Simulation summary

According to EAM (force field), W3Ni (Pm-3m) has a Hill-averaged shear modulus GH of 44.98 GPa, a VRH Young's modulus of 123.0 GPa, an elastic stiffness constant C11 of 177.0 GPa, an elastic stiffness constant C12 of 143.5 GPa and an elastic stiffness constant C44 of 84.83 GPa.
According to PET-OMat-S+D3(BJ) (machine-learned potential), Mg₃HgS₃Se (No. 156) has a Hill-averaged shear modulus GH of 15.91 GPa, a VRH Young's modulus of 43.53 GPa, an elastic stiffness constant C11 of 77.19 GPa, an elastic stiffness constant C12 of 47.65 GPa, an elastic stiffness constant C13 of 39.81 GPa and an elastic stiffness constant C33 of 86.99 GPa.
At the PBEsol level, cubic germanium monoselenide shows a Hill-averaged shear modulus GH of 50.16 GPa, a VRH Young's modulus of 120.7 GPa, an elastic stiffness constant C11 of 190.2 GPa, an elastic stiffness constant C12 of 6.46 GPa and an elastic stiffness constant C44 of 32.63 GPa.
According to PBEsol, cotunnite-type barium hydride has a Hill-averaged shear modulus GH of 16.77 GPa, a VRH Young's modulus of 42.82 GPa, a ν (Hill average) of 0.277, an isotropic aggregate VP of 3.511 km/s and a vt (polycrystal) of 1.950 km/s.
At the r2SCAN level, CaMg2Bi2 (P-3m1) shows a Hill-averaged shear modulus GH of 26.09 GPa, a VRH Young's modulus of 63.95 GPa, an elastic stiffness constant C11 of 76.69 GPa, an elastic stiffness constant C12 of 25.78 GPa and an elastic stiffness constant C13 of 19.48 GPa.
At the MACE-MPA-0 (machine-learned potential) level, L12 TiPt3 (Pm-3m) (on the lattice of VPt3) shows a Hill-averaged shear modulus GH of 120.4 GPa, a VRH Young's modulus of 314.7 GPa, an elastic stiffness constant C11 of 398.6 GPa, an elastic stiffness constant C12 of 207.9 GPa, an elastic stiffness constant C44 of 140.8 GPa and a ν (Hill average) of 0.307.
At the MACE-MPA-0 (machine-learned potential) level, NiCoIrSi₆ (No. 107) shows a Hill-averaged shear modulus GH of 48.65 GPa, a VRH Young's modulus of 133.6 GPa, an elastic stiffness constant C11 of 244.6 GPa, an elastic stiffness constant C12 of 112.8 GPa, an elastic stiffness constant C13 of 160.4 GPa and an elastic stiffness constant C33 of 232.6 GPa.
According to PET-MAD-S 1.6 (machine-learned potential), NaInF4 (R-3m) has a Hill-averaged shear modulus GH of 28.62 GPa, a VRH Young's modulus of 75.46 GPa, an elastic stiffness constant C11 of 125.0 GPa, an elastic stiffness constant C12 of 70.92 GPa, an elastic stiffness constant C13 of 40.67 GPa and an elastic stiffness constant C33 of 89.03 GPa.
According to PET-MAD-S 1.6+D3(BJ) (machine-learned potential), CuAu-ordered In₀.₅Ga₀.₅P (No. 115) has a Hill-averaged shear modulus GH of 39.67 GPa, a VRH Young's modulus of 101.0 GPa, an elastic stiffness constant C11 of 134.7 GPa, an elastic stiffness constant C12 of 28.90 GPa, an elastic stiffness constant C13 of 57.34 GPa and an elastic stiffness constant C33 of 111.3 GPa.
According to PET-MAD-S 1.6 (machine-learned potential), Pb₃C₂Ge (No. 119) has a Hill-averaged shear modulus GH of 28.08 GPa, a VRH Young's modulus of 73.28 GPa, an elastic stiffness constant C11 of 100.8 GPa, an elastic stiffness constant C12 of 38.52 GPa, an elastic stiffness constant C13 of 49.14 GPa and an elastic stiffness constant C33 of 88.02 GPa.
According to PBE, ZrHfBa₂O₆ (No. 123) has a Hill-averaged shear modulus GH of 99.16 GPa, a VRH Young's modulus of 244.5 GPa, an elastic stiffness constant C11 of 296.8 GPa, an elastic stiffness constant C12 of 80.58 GPa and an elastic stiffness constant C13 of 80.49 GPa.
At the MACE-MPA-0 (machine-learned potential) level, AlAuTeSe (No. 129) shows a Hill-averaged shear modulus GH of 14.40 GPa and a VRH Young's modulus of 38.88 GPa.
According to SevenNet-l3i5 (machine-learned potential), ordered Sn₀.₅Ge₀.₅ (No. 186) has a Hill-averaged shear modulus GH of 16.59 GPa, a VRH Young's modulus of 45.26 GPa, a ΔE (vs. Pmma phase) of -19.80 meV atom⁻¹, a ν (Hill average) of 0.364, a Vickers hardness HV from an empirical formula of 2.505 GPa and an isotropic aggregate VP of 3.777 km/s.
At the MACE-MPA-0 (machine-learned potential) level, In₂ScYN₄ (No. 74) (Imma ordered phase, 62% dissimilar pairs) shows a Hill-averaged shear modulus GH of 99.57 GPa, a VRH Young's modulus of 247.2 GPa, a largest normal-mode wavenumber at the simulation cell's Brillouin-zone center of 549.8 cm-1, an E − E(Cmmm ordering) of 7.414 meV atom⁻¹, a ν (Hill average) of 0.241 and an isotropic aggregate VP of 6.615 km/s.
According to PET-OMat-S (machine-learned potential), Ge₃S₂Se (No. 164) has a Hill-averaged shear modulus GH of 34.10 GPa, a VRH Young's modulus of 85.51 GPa, an elastic stiffness constant C11 of 100.5 GPa, an elastic stiffness constant C12 of 27.85 GPa, an elastic stiffness constant C13 of 44.29 GPa and an elastic stiffness constant C33 of 86.75 GPa.
According to MACE-MPA-0 (machine-learned potential), Y₂GeSiO₇ (No. 6) has a Hill-averaged shear modulus GH of 53.13 GPa and a VRH Young's modulus of 135.6 GPa.
According to MACE-MPA-0 (machine-learned potential), InGaAlAs3 (P3m1) has a Hill-averaged shear modulus GH of 25.78 GPa, a VRH Young's modulus of 67.56 GPa, an elastic stiffness constant C11 of 103.0 GPa, an elastic stiffness constant C12 of 41.92 GPa, an elastic stiffness constant C13 of 32.47 GPa and an elastic stiffness constant C33 of 115.0 GPa.
At the r2SCAN level, FeSi-type ruthenium monosilicide shows a Hill-averaged shear modulus GH of 113.3 GPa, a VRH Young's modulus of 290.6 GPa, an elastic stiffness constant C11 of 323.1 GPa, an elastic stiffness constant C12 of 171.5 GPa and an elastic stiffness constant C44 of 148.4 GPa.
According to PET-OMat-S (machine-learned potential), Al₂GaInSb₄ (No. 6) has a Hill-averaged shear modulus GH of 23.91 GPa and a VRH Young's modulus of 60.63 GPa.
According to PET-OMat-S (machine-learned potential), Sn₂Zn₃Pt₃ (No. 6) has a Hill-averaged shear modulus GH of 27.34 GPa, a VRH Young's modulus of 74.59 GPa, a ν (Hill average) of 0.364, an isotropic aggregate VP of 3.275 km/s, a vt (polycrystal) of 1.514 km/s and a θD from elastic constants of 194.7 K.
According to PET-OMat-S (machine-learned potential), TiMoCN (R3m) has a Hill-averaged shear modulus GH of 137.9 GPa, a VRH Young's modulus of 353.9 GPa, an elastic stiffness constant C11 of 469.1 GPa, an elastic stiffness constant C12 of 171.4 GPa, an elastic stiffness constant C13 of 182.9 GPa and an elastic stiffness constant C33 of 433.4 GPa.
According to SevenNet-l3i5+D3(BJ) (machine-learned potential), Bi₃Al₂Ga (No. 44) has a Hill-averaged shear modulus GH of 9.20 GPa, a VRH Young's modulus of 25.66 GPa, a ν (Hill average) of 0.395, an isotropic aggregate VP of 2.877 km/s, a vt (polycrystal) of 1.198 km/s and a θD from elastic constants of 126.5 K.
At the PET-OMat-S (machine-learned potential) level, NiHf₃Si₄ (No. 6) shows a Hill-averaged shear modulus GH of 49.51 GPa and a VRH Young's modulus of 130.2 GPa.
According to MACE-MPA-0 (machine-learned potential), CuAu-I ordered In₀.₅Ga₀.₅As has a Hill-averaged shear modulus GH of 24.59 GPa, a VRH Young's modulus of 64.31 GPa, an elastic stiffness constant C11 of 93.85 GPa, an elastic stiffness constant C12 of 23.26 GPa, an elastic stiffness constant C13 of 47.07 GPa and an elastic stiffness constant C33 of 79.28 GPa.
At the PBEsol level, Sn₆SSe₃Te₂ (No. 8) (keeping the Ge₆SSe₃Te₂ lattice) shows a Hill-averaged shear modulus GH of 31.13 GPa, a VRH Young's modulus of 84.70 GPa, a ν (Hill average) of 0.360, an isotropic aggregate VP of 4.379 km/s, a vt (polycrystal) of 2.046 km/s and a θD from elastic constants of 241.1 K.
According to PET-OMAD-S (machine-learned potential), Hg₃CdS₂Se₂ (No. 156) has a Hill-averaged shear modulus GH of 13.73 GPa, a VRH Young's modulus of 37.92 GPa, an elastic stiffness constant C11 of 72.22 GPa, an elastic stiffness constant C12 of 47.19 GPa, an elastic stiffness constant C13 of 39.12 GPa and an elastic stiffness constant C33 of 85.10 GPa.
At the PET-MAD-S 1.6 (machine-learned potential) level, In2NAs (P-4m2) shows a Hill-averaged shear modulus GH of 34.09 GPa, a VRH Young's modulus of 90.48 GPa, an elastic stiffness constant C11 of 147.0 GPa, an elastic stiffness constant C12 of 48.40 GPa, an elastic stiffness constant C13 of 72.81 GPa and an elastic stiffness constant C33 of 105.1 GPa.
At the PET-MAD-S 1.6 (machine-learned potential) level, Zr₄GeAs₇ (No. 6) shows a Hill-averaged shear modulus GH of 63.07 GPa, a VRH Young's modulus of 157.1 GPa, a ν (Hill average) of 0.245, an isotropic aggregate VP of 5.200 km/s, a vt (polycrystal) of 3.021 km/s and a θD from elastic constants of 372.3 K.
At the MACE-MPA-0 (machine-learned potential) level, GaInCu₂O₄ (No. 164) shows a Hill-averaged shear modulus GH of 43.82 GPa, a VRH Young's modulus of 118.1 GPa, an elastic stiffness constant C11 of 176.9 GPa, an elastic stiffness constant C12 of 83.61 GPa, an elastic stiffness constant C13 of 87.24 GPa and an elastic stiffness constant C33 of 336.9 GPa.
According to SevenNet-0 (machine-learned potential), GaAlO3 (Imma) has a Hill-averaged shear modulus GH of 102.4 GPa and a VRH Young's modulus of 263.6 GPa.
At the PET-OMat-S (machine-learned potential) level, MnCr2CoB2 (Cm) shows a Hill-averaged shear modulus GH of 147.0 GPa, a VRH Young's modulus of 369.1 GPa, a ν (Hill average) of 0.256, an isotropic aggregate VP of 7.800 km/s, a vt (polycrystal) of 4.470 km/s and a θD from elastic constants of 710.5 K.
According to SevenNet-l3i5 (machine-learned potential), Cs2RbI3 (I4/mmm) has a Hill-averaged shear modulus GH of 2.51 GPa, a VRH Young's modulus of 6.81 GPa, an elastic stiffness constant C11 of 11.49 GPa, an elastic stiffness constant C12 of 9.86 GPa, an elastic stiffness constant C13 of 2.57 GPa and an elastic stiffness constant C33 of 18.78 GPa.